DFT results

formula	space group	case	method	remark	result
Bi<sub>4</sub>As<sub>2</sub>S<sub>3</sub>	P-3m1	Se<sub>As</sub> defect, 1 in 8	LDA	-	computed max. energy gap near E<sub>F</sub> 0.315 eV; computed occupied-unoccupied gap 0.000 eV
CaMg<sub>6</sub>Cu<sub>6</sub>	P6/mmm	neutral V<sub>Mg</sub> defect (15-fold site), 39-atom cell	BEEF-vdW	-	electronic density of states near the Fermi level (within about 0.4 eV) 0.446 states/eV per atom
LaO<sub>2</sub>(010)	C2/m	4.1 Å film	HSE	-	ionization potential (IP) 5.03 eV
LaAl<sub>3</sub>Ge<sub>2</sub>	P6<sub>3</sub>/mmc	-	optPBE-vdW	doubtful	electronic density of states near the Fermi level (within about 0.4 eV) 0.451 states/eV per atom